Calculated properties

HfV₂Mo₃ (Cmmm, no. 65) by r²SCAN => electronic density of states near the Fermi level (within about 0.2 eV) 0.997 states/eV per atom, unscreened plasma energy averaged over polarisation directions 6.722 eV, (ρλ)_avg over directions 6.311 10⁻¹⁶ Ω m²
NiPdZn₂As₂ (P-4m2, no. 115), uniaxial strain ∥ [100]: -1.5% by r²SCAN => electronic density of states near the Fermi level (within about 0.2 eV) 0.326 states/eV per atom
MoNiSi (Imma, no. 74), constrained to the MoNiGa lattice by GGA-PBEsol => electronic density of states near the Fermi level (within about 0.2 eV) 0.687 states/eV per atom, unscreened plasma energy averaged over polarisation directions 3.190 eV, (ρλ)_avg over directions 14.38 10⁻¹⁶ Ω m²
Sn₅Pb₂Si₃ (R3m, no. 160), constrained to the Sn₅Ge₂Si₃ lattice by LDA => electronic density of states near the Fermi level (within about 0.2 eV) 0.149 states/eV per atom
IrPdCuGa (F-43m, no. 216) by AM05 => electronic density of states near the Fermi level (within about 0.2 eV) 0.366 states/eV per atom, Fermi-surface average of v_F 5.458 10⁵ m/s
hcp nickel, shear strain of +4.5% between the [1-100] and [11-20] directions by HSE (remark: doubtful: the cell isn't fully relaxed) => electronic density of states near the Fermi level (within about 0.2 eV) 0.366 states/eV per atom, spin polarization near E_F -41.38 %, largest local spin magnetic moment μ_spin 0.960 μB, E(ε) − E(0) 48.51 meV per atom, shear stress 11.58 GPa; vs measured: unstrained Ni (fcc, Fm-3m): ordered moment = 0.6 μB (for Ni, 0 K, neutron diffraction)
Li₂SnSTe₂ (P3m1, no. 156) by r²SCAN => electronic density of states near the Fermi level (within about 0.2 eV) 0.405 states/eV per atom
TaRhPtZn (I-4m2, no. 119) by HSE => electronic density of states near the Fermi level (within about 0.2 eV) 0.099 states/eV per atom, polycrystalline shear modulus in the Voigt-Reuss-Hill approximation 93.04 GPa, Hill-averaged Young's modulus 247.4 GPa, single-crystal elastic constant C11 294.5 GPa, single-crystal elastic constant C12 219.4 GPa, single-crystal elastic constant C13 189.2 GPa